Within PBEsol on HSE06 geometries, a Si dangling bond (backed by two Si and one Ge, a centre of the Pb family) with B in place of the Si (charge -1; spin moment 1 μB; 1.1 Å into the Si0.5Ge0.5 from the interface; nearest its centre are B at 0.0 Å, Si at 1.9 Å and Si at 2.0 Å) in a stack of film of SiO₂ on (001) Si₀.₅Ge₀.₅ fully strained to Si (remark: atoms' shifts narrowly missed their lab check; one small model of the interface; the alloy is an ordered stand-in) is found to have a defect-induced initial-state Ge 2p core-level shift for one atom 4.1 Å from the defect center of -0.29 eV and a defect-induced initial-state O 1s core-level shift for one atom 4.1 Å from the defect center of -0.32 eV.